At the a mean-field microkinetic model on r2SCAN+rVV10//rev-vdW-DF2 (worse than guessing on published processes) level, thermal ALD of Cu on Cu(111) from Cu(dmap)2, then HCHO (doses: 10 Pa for 2 s then 100 Pa for 10 s, with 5 s purges, dmap: 1-dimethylamino-2-propoxide) (remark: this model missed its lab check; the precursor already loosens a ligand as it lands; the model has no sink for the precursor's carbon, so any that stays limits growth; unlimited, CVD-like growth from an endless supply of gas, with solid C favoured) shows a net Cu loading per cycle at T = 300 °C of 82000 atoms/nm² and a net Cu loading per cycle at T = 400 °C of 120000 atoms/nm².